When atomic H adsorbed on Ru(10-15) precovered with 1.2 dmpd per nm² (1.69 nm² cell, dmpd: 2,4-dimethylpentadienyl) is calculated with RPBE//rev-vdW-DF2 (remark: the same calculation in rev-vdW-DF2 missed its lab check on clean surfaces; the clean surface's cell may differ in width), the adsorption energy penalty vs. the clean surface (positive = weaker binding) is -0.02 eV.
We ran rev-vdW-DF2 on CH2OH adsorbed on Mo(110) precovered with 2.3 (EtCp) per nm² (1.75 nm² cell) (remark: this method missed its lab check on clean surfaces; the clean surface's cell may differ in width) and found that its adsorption energy penalty vs. the clean surface (positive = weaker binding) is 0.33 eV.
When CH<sub>3</sub>CHOH adsorbed on the (111) face of iridium after preadsorption of 1.9 C5H4CH3 groups per nm² (lateral cell area: 1.61 nm²) is calculated with r2SCAN+rVV10//rev-vdW-DF2 (remark: the same calculation in rev-vdW-DF2 missed its lab check on clean surfaces; the clean surface's cell may differ in width), the adsorption energy penalty vs. the clean surface (positive = weaker binding) is 0.20 eV.